Calculated properties

Crystal & Symmetry & System & Functional & Remark & Result & measured \\
\hline
rhombohedral ordered AlP$_{0.6}$As$_{0.4}$ & R3m, #160 & +3% equibiaxial strain in (0001) & DFT (PBEsol) & - & hole mass (harmonic mean over directions) 0.288 m_e; energy relative to the unstrained cell 19.81 meV/atom; mean in-plane stress, positive in tension 4.791 GPa & - \\
monoclinic Cd$_{6}$S$_{3}$Se$_{2}$Te & Cm, #8 & - & DFT (PBE) & - & hole mass (harmonic mean over directions) 0.248 m_e & - \\
rhombohedral LiNbS$_{3}$ & R3c, #161 & - & DFT (r2SCAN) & - & hole mass (harmonic mean over directions) 0.821 m_e & - \\
monoclinic yttrium orthoniobate & P2$_{1}$, #4 & -3% equibiaxial strain in (001) & DFT (PBEsol) & - & hole mass (harmonic mean over directions) 1.696 m_e; energy relative to the unstrained cell 23.00 meV/atom; mean in-plane stress, positive in tension -10.31 GPa & - \\
hexagonal ordered W$_{0.5}$Mo$_{0.5}$Se$_{2}$ & P$\bar{6}$m2, #187 & +2% equibiaxial strain in (0001) & GFN1-xTB (tight binding) & doubtful: it relaxed to a cell whose proportions differ from the given one's by over 8% & hole mass (harmonic mean over directions) 0.600 m_e; energy relative to the unstrained cell 8.307 meV/atom; mean in-plane stress, positive in tension 3.321 GPa & - \\
orthorhombic ordered Mg$_{0.5}$Zn$_{0.5}$O & Pmn2$_{1}$, #31 & ε_[010] = +1%, uniaxial & mBJ & doubtful & hole mass (harmonic mean over directions) 1.341 m_e & - \\
ZrGe3O8 & C222 & +0.5% biaxial strain in the (001) plane & DFT (PBE) & doubtful & hole mass (harmonic mean over directions) 2.906 m_e & - \\
MgCd2ZnS4 & Cm & on the lattice of MgCd2ZnSe4 & vdW-DF-C09 & - & hole mass (harmonic mean over directions) 0.376 m_e & - \\
wurtzite cadmium(II) telluride & - & - & DFT (PBE) & - & hole mass (harmonic mean over directions) 0.166 m_e & CdTe (zincblende, F-43m): hole mass = 0.75 m_e (300 K) \\
monoclinic Zn$_{3}$S$_{2}$Se & Cm, #8 & - & DFT (r2SCAN) & - & hole mass (harmonic mean over directions) 0.441 m_e & - \\
orthorhombic ordered GaP$_{0.25}$As$_{0.75}$ & Pmm2, #25 & - & DFT (PBEsol) & - & hole mass (harmonic mean over directions) 0.120 m_e & - \\
trigonal SiH & P$\bar{3}$m1, #164 & -3% (0001) biaxial strain, out-of-plane dimension fixed & rev-vdW-DF2 & doubtful & hole mass (harmonic mean over directions) 0.295 m_e & - \\
24R-carborundum & - & +3% (0001) biaxial strain, out-of-plane dimension fixed & mBJ & - & hole mass (harmonic mean over directions) 0.525 m_e & unstrained SiC (α, P63mc): hole mass = 1 m_e (weighted average) \\
tetragonal Rb$_{2}$CdF$_{2}$Cl$_{2}$ & P4/mmm, #123 & - & DFT-LDA & - & hole mass (harmonic mean over directions) 1.008 m_e & - \\
tetragonal hafnium orthosilicate & P$\bar{4}$2$_{1}$m, #113 & under 2.5 GPa & DFT (PBE) & - & hole mass (harmonic mean over directions) 2.082 m_e & - \\
orthorhombic Ta$_{2}$VNbO$_{10}$ & Amm2, #38 & - & DFT (PBE) & doubtful & hole mass (harmonic mean over directions) 4.667 m_e & - \\